First-principles data

At the vdW-DF-C09 level, trigonal BaIrGeO6 [P312] (ε_biax = +2% in the (0001) plane, all other strains zero) shows a net magnetization of 0.2 μB/atom.
According to HSE06, HoOF [R-3m] has a net magnetization of 1.3 μB/atom.
According to r2SCAN, tetragonal H4Pb2CuO4I2 [P4mm] has a cell volume per atom of 18 Å3/atom.
At the SevenNet-0 (machine-learned potential) level, orthorhombic MgTiPd4 intermetallic [Cmmm] (remark: doubtful: it relaxed to a cell whose proportions differ from the given one's by over 8%; without LO-TO splitting) shows a highest optical phonon frequency at Γ of 249 cm⁻¹.